Crystal	Space group	System	Functional	Remark	Result
TiPtS2Se2	Pm	neutral Li interstitial, 24-atom cell	DFT-LDA	-	calculated widest gap near the Fermi level 0.340 eV; calculated gap between filled and empty levels 0.000 eV
(101̄0) BaRh₂In surface	P6₃/mmc	8.0 Å slab	r2SCAN meta-GGA	-	density of states within about 0.2 eV of the Fermi level 0.817 states/eV per atom
scheelite HfGeO₄	-	iridium at the hafnium position, 1 in every 10 substituted	BLYP	doubtful: it includes the strain energy of another functional's geometry	substitution energy 11.46 eV
(101̄1) Bi surface	P6₃/mmc	7.7 Å slab	PBEsol+D3(BJ)	doubtful	density of states within about 0.2 eV of the Fermi level 0.775 states/eV per atom
Pb₂SSe	P4mm	chlorine at the sulfur position, 1 in every 8 substituted	HSE06 hybrid DFT	doubtful: it includes the strain energy of another functional's geometry	substitution energy -0.20 eV
Ba₂AgCuTe₂F₂	P4̄m2	bismuth at the tellurium position, 1 in every 8 substituted	r2SCAN meta-GGA	-	lattice constant a 4.500 Å; lattice constant c 9.566 Å; mean distance from the doped site to its 4 nearest neighbours 2.756 Å; change in volume per atom 0.498 %
(311) L12 Pt₃In surface	-	4.8 Å slab	r2SCAN meta-GGA	-	mean distance to the nearest neighbour 2.634 Å; distance between the film's outermost nuclei 3.951 Å; shortest distance between two atoms 2.602 Å
InGaAl₈As₄Sb₆	Pm	-	M05-2X	-	onset of strong absorption (10 per μm) 4.334 eV; reflectance at 589 nm 22.21 %; refractive index at 589 nm 2.783; extinction coefficient at 589 nm 0.000; refractive index at 193 nm 3.878; extinction coefficient at 193 nm 3.161